Pb₆S₂Se₃Te in C2/m by HISS+SOC (remark: doubtful: the gap is so narrow that the bands may be crossed or inverted) => calculated energy gap 0.09 eV
NaIrS₂ in P3m1 by PET-OMat-S (machine-learned potential) => formation energy from the elements -0.63 eV atom⁻¹
YPt2Zn in P4/mmm by N12 => average DOS within approximately ±0.2 eV of the Fermi level 0.453 states/eV per atom, average Fermi velocity 6.033 10⁵ m/s
KSbF6 in Fm-3m by DFT (PBEsol) => formation energy from the elements -2.59 eV atom⁻¹
magnesium hexafluorostannate (MgSnF₆) in C2/m by hybrid DFT (HSE06) => calculated energy gap 7.63 eV
CsLiZnO₂ in P3m1 by DFT (PBEsol) => static dielectric constant ε_0 13.3
zircon-type yttrium arsenate by DFT (r2SCAN) => volumetric mass density 4.792 g/cm³, mean nearest-neighbour distance 1.796 Å, lattice constant a 7.071 Å, c-axis lattice parameter 6.316 Å, average distance between As and its 4 nearest neighbours 1.695 Å; vs lab value: density 4.87 g/cm³ (chernovite), a = 7.039, c = 6.272 Å (chernovite, single crystal)
LaCuGe in P6̄m2 by mBEEF => formation energy from the elements -0.70 eV atom⁻¹
MnGaGe in P4/nmm by DFT (PBEsol) => minimum optical phonon frequency ω_min at the Γ point (imaginary modes negative) 100.1 cm⁻¹
In₄AlAs₃Sb₂ in R3m, +1.5% biaxial (0001) strain at constant perpendicular cell length by MACE-MPA-0 (machine-learned potential) => strain energy per atom 4.659 meV per atom, average in-plane stress (tensile positive) 1.567 GPa
lanthanum copper oxytelluride (LaCuOTe) in P4/nmm, with the lattice vectors of AcCuOTe by DFT (r2SCAN) => mean nearest-neighbour distance 2.562 Å, average distance from the La site to its 4 nearest neighbors 2.435 Å
BaCdO₂ in R3̄m by DFT (r2SCAN) => electron band mass 0.30 m_e
Nb₅W in C2/m by DFT (PBEsol) => cell volume per atom 17.1 A^3/atom
Sr₂IrGa in R3m by DFT (PBEsol) => elastic stiffness coefficient c33 26.07 GPa, elastic stiffness coefficient c44 4.50 GPa, intraband plasma frequency ω_p (isotropic average) 3.241 eV, ħω_p,ab 3.345 eV, intraband plasma frequency ω_p (E ∥ c) 3.022 eV, orientation-averaged ρλ product 21.52 10⁻¹⁶ Ω m²
Y₃GaInN₅ in Imm2 by DFT (PBEsol) => directional harmonic mean hole mass ⟨1/m_h*⟩⁻¹ 0.434 m_e
rocksalt cesium bromide in Fm3̄m by DFT (PBEsol) => polycrystalline Poisson's ratio ν (Hill average) 0.302, v_L (polycrystal) 2.315 km/s, v_t (polycrystal) 1.232 km/s, θ_D from the mean sound velocity 113.8 K; vs lab value: CsBr (CsCl structure, Pm-3m): Poisson's ratio 0.266 (293 K, Hill average of single-crystal constants, ultrasonic pulse); CsBr (CsCl type, Pm-3m): longitudinal speed of sound 2.491 km/s (single crystal, 286 K, Hill average of single-crystal constants, ultrasonic pulse), transverse speed of sound 1.408 km/s (single crystal, 298 K, Hill average of single-crystal constants, ultrasonic pulse), Debye temperature 151 K (298 K)